Computed values

Task: estimate the PBEsol+DMFT result for the (100) surface of NdCo2P2 (space group I4/mmm) (7.6 Å film).
Answer: largest screened d-shell local moment in the paramagnetic phase 0.167 μ_B, largest instantaneous d-shell magnetic moment 1.380 μ_B and quasiparticle mass enhancement 1.222

Task: estimate the r2SCAN meta-GGA result for Ag1 Cu1 Sb1 (space group P4/nmm).
Answer: lattice parameter a 4.222 Å and lattice parameter c 6.335 Å

Q: What does PET-OMat-S (machine-learned potential) give for Al1 Cu1 Zr1 (space group P-62m)?
A: The elastic stiffness constant C44 is 92.98 GPa, the Hill-averaged Poisson ratio is 0.284, the polycrystalline P-wave velocity is 5.673 km/s, the transverse acoustic velocity v_T in polycrystalline form is 3.114 km/s and the Debye characteristic temperature from elastic data is 404.5 K.

Q: What does r²SCAN+SOC give for a Mg_Ti center (site 2 of 4) in C3 Nb1 Ti5 (space group C2/m) (substitution level 1/20)?
A: The D(E) averaged from about 0.4 eV below to about 0.4 eV above E_F is 0.589 states/eV per atom.

Q: What does r2SCAN meta-GGA give for a Se_Te center in Al1 Cu1 S1 Te1 (space group Cc) (substitution level 1/10)?
A: The energy of substitution is -0.69 eV.

Q: What does HISS give for Cd5 S1 Se4 (space group I-4)?
A: The computed minimum direct energy gap is 1.970 eV.

Task: estimate the r2SCAN meta-GGA result for an In_Pt center (next to 6 Te) in mitrofanovite Pt3Te4 (substitution level 1/12).
Answer: D(E) averaged from about 0.4 eV below to about 0.4 eV above E_F 0.381 states/eV per atom

Task: estimate the HSE06 hybrid DFT result for an O_C center in C1 Hf1 N2 Zr2 (space group I4/mmm) (substitution level 1/5).
Answer: D(E) averaged from about 0.4 eV below to about 0.4 eV above E_F 0.253 states/eV per atom

Task: estimate the r2SCAN meta-GGA result for Np1 Pt1 (space group Cmcm) (remark: doubtful: the cells may be in different spin or electronic states, so their differences needn't come from the stated change).
Answer: D(E) averaged from about 0.2 eV below to about 0.2 eV above E_F 1.018 states/eV per atom, spin polarization near the Fermi level 46.25 % and maximum spin magnetic moment on a single atom 3.749 μ_B

Q: What does HISS give for a Ni13 V2(010) slab (space group P-1) (11.4 Å thick film)?
A: The D(E) averaged from about 0.2 eV below to about 0.2 eV above E_F is 0.542 states/eV per atom.

Task: estimate the SevenNet-0 (machine-learned potential) result for AuSnAs (space group P3m1).
Answer: bulk modulus K 61 GPa

Task: estimate the r²SCAN+D3(BJ) result for a Sb_Sn center in S2 Se2 Sn1 V1 (space group P-3m1) (substitution level 1/4).
Answer: D(E) averaged from about 0.4 eV below to about 0.4 eV above E_F 0.398 states/eV per atom, spin polarization near the Fermi level 66.07 %, net spin magnetic moment per cell 4.427 μ_B and maximum spin magnetic moment on a single atom 1.411 μ_B

Task: estimate the HSE06 hybrid DFT result for a neutral Ge vacancy in Pd6Ge2S (space group P31m) (27-atom cell).
Answer: D(E) averaged from about 0.4 eV below to about 0.4 eV above E_F 0.258 states/eV per atom

Q: What does Stillinger-Weber (force field) give for Hg1 S1 Se2 Zn2 (space group P1)?
A: The bulk modulus K is 69 GPa.

Q: What does DFT-LDA give for Ag2 Ge1 Hg1 S3 Te1 (space group P1) (remark: doubtful: it includes the strain energy of another functional's geometry)?
A: The Ag2HgGeTe4–Ag2HgGeS4 mixing energy (I-4 endmembers as reference) is 18.98 meV/atom.

Task: estimate the HSE06 hybrid DFT result for Al5 Au5 Sr2 (space group Pmmm).
Answer: D(E) averaged from about 0.4 eV below to about 0.4 eV above E_F 0.318 states/eV per atom

Q: What does vdW-DF-C09 give for a Li_Mg center in Co1 Mg4 (space group I4/m) (substitution level 1/20)?
A: The D(E) averaged from about 0.4 eV below to about 0.4 eV above E_F is 0.638 states/eV per atom.

Task: estimate the HSEsol result for Cd1 Cu2 Ge1 S1 Se3 (space group P1).
Answer: computed largest gap near E_F 1.083 eV and computed energy gap between occupied and unoccupied states 1.083 eV

Q: What does r²SCAN+rVV10 give for a Pd1 Sn1(10-10) slab (space group P6_3/mmc) (10.6 Å thick film)?
A: The work function Φ is 4.49 eV.

Task: estimate the HSEsol result for a (100)-oriented slab of Au1 Ca1 Ga2 Pd1 (ca. 8 Å thick, in the ordered crystal's own setting, outermost Au sites occupied by Cu).
Answer: computed E_g 0.00 eV

Task: estimate the HSE12 result for Au1 Fe1 Sb4 (space group P2_1/c).
Answer: computed E_g 0.00 eV

Q: What does optB88-vdW give for Ca1 Ge2 Rh3 (space group P6/mmm) (remark: doubtful)?
A: The D(E) averaged from about 0.4 eV below to about 0.4 eV above E_F is 0.498 states/eV per atom.

Q: What does DFT-LDA give for an orthorhombic cobalt diselenide(010) slab (space group Pnnm) (8.6 Å thick film) (remark: doubtful: it includes the strain energy of another functional's geometry)?
A: The surface formation energy is 0.79 J m⁻².

Task: estimate the r2SCAN meta-GGA result for a Ni1 Rh3 Ru4(11-20) slab (space group P-6m2) (5.4 Å thick film).
Answer: average nearest-neighbor distance 2.514 Å, film thickness measured between the outermost atomic centers 3.962 Å and minimum distance between any two atoms 2.402 Å

Q: What does PET-OMat-S (machine-learned potential) give for a neutral Cr vacancy in CrCoAl5 (space group P4/mmm) (28-atom cell, from the pure elements)?
A: The formation energy E_f is 0.15 eV.

Q: What does GGA-PBEsol give for a (10-10)-oriented slab of Ca2 Ga6 Y1 (t_film ≈ 13 Å, surface ∥ parent {11-20}_hex)?
A: The computed E_g is 0.00 eV.

Q: What does HSE06+D3 give for Pt1 S6 Se1 Te1 (space group Cm)?
A: The mean Te–neighbor distance (5 nearest neighbors) is 2.579 Å and the mean Se–neighbor distance (5 nearest neighbors) is 2.444 Å.

Q: What does r2SCAN meta-GGA give for Fe4 Nb1 Ti1 (space group P-3m1) (remark: doubtful)?
A: The net magnetization is 1.13 Bohr magnetons per atom.

Q: What does r²SCAN+D3(BJ)-ATM give for a Cd_Cu center in copper aluminum diselenide (CuAlSe2) (space group P4_2/m) (substitution level 1/8) (remark: doubtful: it includes the strain energy of another functional's geometry)?
A: The energy of substitution is 0.55 eV.

Q: What does PET-OMat-S (machine-learned potential) give for Cu12Al3Sn (space group P-6m2)?
A: The heat of formation is -0.13 eV/atom.

Q: What does AM05 give for an As2 Ga1 In1(100) slab (space group P-4m2) (14.5 Å thick film)?
A: The EA is 4.07 eV.

Task: estimate the mBEEF result for a sheet of InNbO3 (space group R-3) (4 layers).
Answer: EA 3.62 eV